{"compound": "V11S20", "space_group": "C2/m, #12", "method": "r2SCAN meta-GGA", "shear elastic modulus [GPa]": 14, "elastic modulus [GPa]": 35}
{"compound": "BaTiO4", "space_group": "P4bm, #100", "method": "r2SCAN meta-GGA", "mass density [g/cm³]": 4.70, "energy relative to competing phases [meV atom⁻¹]": 209, "cohesive energy per atom [eV atom⁻¹]": 5.63}
{"compound": "BiBa3O5", "space_group": "P21, #4", "method": "HSE06 hybrid DFT", "calculated direct band gap [eV]": 2.00, "calculated SOC-corrected band gap [eV]": 1.22}
{"compound": "YLaSe2F2", "space_group": "R-3m, #166", "method": "r2SCAN+rVV10", "formation energy from the elements [eV atom⁻¹]": -3.24}
{"compound": "ZrRe15O32", "space_group": "C2", "method": "r2SCAN meta-GGA", "remark": "the magnetic order is undecided", "maximum local magnetic moment [μB]": 0.33, "μ_0M_s [T]": 0.00}
{"compound": "Zr2Hf2CsN5", "space_group": "P63/mmc, #194", "system": "(0001) surface plane", "method": "r2SCAN+rVV10", "surface energy γ [J m-2]": 0.22}
{"compound": "ScHf4TaO12", "space_group": "P21212", "method": "HSE06 hybrid DFT", "mass density [g/cm³]": 8.66, "energy relative to competing phases [meV atom⁻¹]": 28}
{"compound": "Sn5PbPt3", "space_group": "P4/nmm, #129", "method": "r2SCAN meta-GGA", "formation energy from the elements [eV atom⁻¹]": -0.41}
{"compound": "Ga7NiLa", "space_group": "Cmcm, #63", "system": "(1 0 0) surface plane, ISPIN = 1", "method": "r2SCAN meta-GGA", "work function [eV]": 4.11}
{"compound": "Er3RhB4", "space_group": "Pmmm", "method": "DFT (PBEsol)", "remark": "4f moments left out", "net magnetization [μB/atom]": 0.00}
{"compound": "ZrSc2Ge3", "space_group": "Pnma, #62", "system": "(1 2 0) surface plane", "method": "r2SCAN meta-GGA", "work function [eV]": 3.97}
{"compound": "Cr5Mn2SbO12", "space_group": "P-1, #2", "system": "(1 0 -2) surface plane", "method": "r2SCAN+U", "surface energy γ [J m-2]": 1.28}
{"compound": "NbSn2LuO6", "space_group": "R3m, #160", "method": "r2SCAN meta-GGA", "net magnetization [μB/atom]": 0.00}
{"compound": "alpha-quartz-type GaAsO4", "method": "r2SCAN+rVV10", "compression modulus [GPa]": 40}
{"compound": "Gd2O3", "space_group": "R-3m, #166", "method": "r2SCAN, with faces that a learned potential relaxed and DFT didn't", "nanoparticle formation energy ΔEf at a size of 5 nm, using slab models relaxed only with a machine-learned interatomic potential [eV atom⁻¹]": -3.506}
{"compound": "Al5W3B", "space_group": "Cmcm, #63", "method": "r2SCAN meta-GGA", "formation energy from the elements [eV atom⁻¹]": -0.11}
{"compound": "AlBeCuO3", "space_group": "R-3m, #166", "method": "r2SCAN meta-GGA", "compression modulus [GPa]": 199}
{"compound": "MnBr3", "space_group": "Fddd, #70", "method": "r2SCAN+rVV10", "net magnetization [μB/atom]": 0.00}
{"compound": "InY3Se6", "space_group": "Pnnm, #58", "method": "r2SCAN meta-GGA", "formation energy from the elements [eV atom⁻¹]": -1.79}
{"compound": "Au2WTa2C2", "space_group": "R3m, #160", "method": "r2SCAN meta-GGA", "mean atomic volume [A^3/atom]": 13.8}
{"compound": "Sn3Ag2PtNa3", "space_group": "Cmc21, #36", "method": "RPBE", "remark": "relaxed again to a c axis 11% longer than its try's", "H adsorption energy (RPBE) [eV]": 0.04, "adsorption energy of CH3 calculated with the RPBE functional [eV]": 0.79, "relative adsorption energy Ead(H) − Ead(CH3) at the RPBE level [eV]": -0.75}
{"compound": "Pt6Ir2Mo", "space_group": "P-31m, #162", "method": "r2SCAN meta-GGA", "compression modulus [GPa]": 294}
{"compound": "In2Ti2N", "space_group": "P-3m1, #164", "method": "r2SCAN meta-GGA", "formation energy from the elements [eV atom⁻¹]": -0.84}
{"compound": "MgIr3GeSb", "space_group": "Pnma", "system": "no spin", "method": "r2SCAN meta-GGA", "mean atomic volume [A^3/atom]": 17.0}